DFT results

Calculations on 3-hexyne adsorbed on amorphous SiO2 with 4.1 Si-CH3 per nm² (coverage 0.69 per nm², intact) with r2SCAN+rVV10 (remark: not checked against measurements; one small patch, and a learned potential made the glass; at best metastable, as a reacted form is lower in r2SCAN+rVV10) yield an adsorption energy, negative when adsorption is favourable of -0.66 eV.
With rev-vdW-DF2//r2SCAN+rVV10, we obtain for NH3 adsorbed on Si(100)-(2×1), with one H on each dimer atom (coverage 0.85 per nm², intact) (remark: not checked against measurements) an adsorption energy, negative when adsorption is favourable of -0.24 eV.
With rev-vdW-DF2//r2SCAN+rVV10, we obtain for SiH2(NHtBu)2 adsorbed on fluorinated α-Al2O3(0001), with 15.3 bridging F per nm² (coverage 0.73 per nm², intact) (remark: not checked against measurements) an adsorption energy, negative when adsorption is favourable of -0.47 eV.